Calculated properties

Compound	Symmetry	Method	Excess enthalpy over a mechanical mixture of R3c LiCaCl₃ and R3c LiCaBr₃ [meV/atom]
Li2Ca2Br3Cl3	P1	rev-vdW-DF2	7.294